amorphous SiO2 with 4.1 OH per 100 Å² of surface, reaction O-H* + HfCp2Cl2 → O-Hf(C5H5)2Cl* + HCl (HfCp2Cl2 = dichlorobis(cyclopentadienyl)hafnium), 1.45 nm² supercell, gas pressure 10 Pa | transition-state theory on HSE06-D3(BJ)//r2SCAN+rVV10 (remark: r2SCAN+rVV10 missed its lab check on sticking probabilities; a lower path may exist; one patch of a glass that a learned potential made; the adsorbed and transition states count from slightly different forms of the surface; the slab has a lower form) | Arrhenius activation energy of the reaction from the adsorbed state (250 °C): 0.97 eV | log10 of the rate constant of the reaction from the adsorbed state in s⁻¹ (250 °C): 2.0
amorphous Si3N4 with 4.3 NH2 and 4.3 NH per nm², reaction NH2* + PhCOOH → C7H5O2* + NH3 (PhCOOH = benzoic acid), 1.16 nm² cell, gas at 10 Pa | transition-state theory on r2SCAN+rVV10 (remark: this method missed its lab check on sticking probabilities; its edge-sharing tetrahedra may be unusually reactive; one patch of a glass that a learned potential made; the slab has a lower form) | Arrhenius activation energy of the reaction from the adsorbed state (250 °C): 0.96 eV | log10 of the prefactor of the reaction from the adsorbed state in s⁻¹ (250 °C): 12.8 | log10 of the rate constant of the reaction from the adsorbed state in s⁻¹ (250 °C): 3.5 | log10 of the reverse rate constant in s⁻¹ (250 °C): 3.9 | log10 of the reaction probability per collision (250 °C): -3.9